{"formula": "C-doped asymmetric Σ75 (3 -4 0)/(2 -11 10) grain boundary (52.2°) in CsCl-type RuAl", "case": "lowest arrangement found, 1.5 solute atoms per nm²", "xc": "LAK + Landauer transport", "remark": "the same calculation in r2SCAN missed its lab check on pure metals' clean boundaries", "specific resistance added to the clean boundary's [fΩ m²]": 0.189, "specific resistance [fΩ m²]": 1.60, "mean electron reflection probability (incident from the (3 -4 0) grain) [%]": 68.4, "mean electron reflection probability (incident from the (2 -11 10) grain) [%]": 68.6, "Landauer conductance per area [×10¹⁵ S/m²]": 0.4275}
{"formula": "zinc-blende GaAs", "sg": "F-43m", "case": "Pb on Ga's site, charge +1, no free-carrier scattering, 1e20 defects/cm³", "xc": "r²SCAN + T-matrix and Boltzmann transport", "remark": "this method missed its lab check on dopants that give free carriers; the defect's scattering is probably a little low", "lattice thermal conductivity at 200 K [W/(m K)]": 33.2, "lattice thermal conductivity at 400 K [W/(m K)]": 18.9, "lattice thermal conductivity at 600 K [W/(m K)]": 13.1}
{"formula": "adsorbed AlI3 on Cu(111)", "xc": "RPBE//rev-vdW-DF2", "remark": "the same calculation in rev-vdW-DF2 missed its lab check on binding energies", "harmonic free energy of adsorption at 10 Pa (200 °C) [eV]": 0.35, "harmonic free energy of adsorption at 10 Pa (300 °C) [eV]": 0.61, "harmonic free energy of adsorption at 10 Pa (400 °C) [eV]": 0.86}
{"formula": "Al_Hf–V_O pair at the 180° domain wall lying in the (100) plane of the polar o-phase (Pca2₁) of HfO2", "case": "with the tetragonal pattern reversed and the polar layers in register, charge +1, defect at (0, 0, 0) and (-0.25, -0.25, 0.25) of the non-polar parent's cell, 3-fold O site, one defect per 51 Å² of wall", "xc": "LDA on r²SCAN+rVV10 geometries", "remark": "not checked against measurements; uncorrected for its images' field, which can attract the wall", "size of its energy difference between the two domains [eV]": 0.003}